Calculated properties

## monoclinic hafnium dioxide, substitutional As on the O site (AsO), 4-fold Hf-coordinated O site, mean distance 2.20 Å, total magnetic moment 0 μB for q = +5 and 1 μB for q = +4, metastable configuration for q = +5
DD-r2SCAN results
remark: it has rearranged away from the named sites; one charge is never the lowest (negative U); an unsure charge correction
mass-weighted displacement ΔQ between charge states +5 and +4: 7.50 amu^½ Å
maximum atomic displacement between charge states +5 and +4: 0.58 angstrom